Task: estimate the PBE result for ZnSc2O4 (Fd-3m).
Answer: calculated Eg (direct) 2.960 eV